Simulation summary

At the r2SCAN+rVV10 level, a 5-atom Fe cluster on monolayer 1T-PtSe2 (lowest flat-lying form) (remark: the flat form isn't level) shows a shortest Fe-Fe distance in the cluster of 2.32 Å, a minimum distance to surface Se atoms of 2.39 Å, an overall charge state of the cluster from Bader charge analysis of 1.64 e, a Σm_Hirshfeld over the cluster atoms (spin only) of 16.1 Bohr magnetons and an energy to detach the cluster from the support with its shape held frozen (positive if bound) of 5.19 eV.
At the r2SCAN+rVV10 level, a 2-atom Fe cluster on monolayer MoTe2 (lowest flat-lying form) shows a shortest Fe-Fe distance in the cluster of 2.21 Å, a minimum distance to surface Te atoms of 2.48 Å, an overall charge state of the cluster from Bader charge analysis of 0.45 e, a Σm_Hirshfeld over the cluster atoms (spin only) of 6.0 Bohr magnetons and an energy to detach the cluster from the support with its shape held frozen (positive if bound) of 1.90 eV.
At the r2SCAN+rVV10 level, a 5-atom Fe cluster on bare rutile TiO2(110) (lowest heaped or upright form) (remark: depends on the slab's thickness) shows a shortest Fe-Fe distance in the cluster of 2.38 Å, a minimum distance to surface O atoms of 1.98 Å, an overall charge state of the cluster from Bader charge analysis of 2.46 e, a Σm_Hirshfeld over the cluster atoms (spin only) of 16.1 Bohr magnetons and an energy to detach the cluster from the support with its shape held frozen (positive if bound) of 8.39 eV.
According to r2SCAN+rVV10, iron cluster containing 5 atoms, supported on iridium(111) (most stable three-dimensional or standing geometry) has a shortest Fe-Fe distance in the cluster of 2.40 Å, a minimum distance to surface Ir atoms of 2.43 Å, an overall charge state of the cluster from Bader charge analysis of 1.91 e, a Σm_Hirshfeld over the cluster atoms (spin only) of 16.4 Bohr magnetons and an energy to detach the cluster from the support with its shape held frozen (positive if bound) of 12.85 eV.